PBEsol on r²SCAN+rVV10 geometries predicts that an orthorhombic (Pca2_1) ZrO₂(001) ferroelectric capacitor with Pt(110) electrodes at zero bias (8 cation planes thick, fcc Pt strained to fit the film, abrupt single-domain model, polarization counted from cubic fluorite, polarized from bottom to top, with one O moved from the film's outermost layer into the electrode at the top interface, one per 80 Å², neutral cell) (remark: the same calculation in r2SCAN+rVV10 missed its lab check; the electrode is strained by up to 5.3%; an electrode reconstructed; the defect may be spread over several sites; includes a change in the film far from the defect) has an energy cost of moving the O atom from the film into the electrode of 2.93 eV.
LDA on r²SCAN+rVV10 geometries gives a shorted capacitor of polar (Pca21) HfO2 (001) between Si-ended MoSi2(001) electrodes (8 cation planes thick, tetragonal MoSi2 strained to fit the film, abrupt single-domain model, polarization counted from cubic fluorite, polarized from bottom to top, with one O moved from the film's outermost layer into the electrode at the top interface, one per 52 Å², neutral cell) (remark: the same calculation in r2SCAN+rVV10 missed its lab check) an energy cost of moving the O atom from the film into the electrode of 4.01 eV.